{"compound": "Sr2Al", "space_group": "C2/m", "method": "DFT (r2SCAN)", "bulk modulus K [GPa]": 19}
{"compound": "Mg2HgZnSb4", "space_group": "P21", "system": "temperature: 600, bands: hse06, carriers: electrons, doping: 19", "method": "perturbation theory (r2SCAN)", "ε_inf specified in the AMSET settings": 21.1}
{"compound": "MgBe2S3", "space_group": "Imm2", "method": "hybrid DFT (HSE06)", "computed E_gap [eV]": 4.04}
{"compound": "(0001) Na2LiTaNb2O6 surface", "space_group": "R3m", "method": "DFT (r2SCAN)", "surface energy [J/m²]": 1.02}